Computed values

initially bare Cu(111), after adsorbing 27.3 O per nm², 0.66 nm² cell by r²SCAN+rVV10 (remark: a rebuilt layer, which a real surface needn't reach) => mean Bader charge before modification of surface Cu bonded to 1 O of the added atoms 0.00 e, mean net atomic charge (Bader) after modification, surface Cu with 1 added O neighbours 0.21 e, starting mean length of the surviving Cu–Cu back bonds at surface Cu to which 1 added O will be bonded 2.516 Å, ⟨d(Cu–Cu)⟩ of the intact back bonds after modification for surface Cu bonded to 1 of the added O atoms 2.541 Å
GaN(0001) surface precovered with 3/4 ML OH and 1/4 ML H2O atop Ga, with 5.7 HF per nm² then adsorbed, in-plane supercell area: 1.05 nm2 by r²SCAN+rVV10 (remark: a rebuilt layer, which a real surface needn't reach; the polar slab has an unscreened field; the starting surface has a lower form) => mean Bader charge before modification of surface O bonded to 1 H of the added atoms -1.26 e, mean net atomic charge (Bader) after modification, surface O with 1 added H neighbours -1.28 e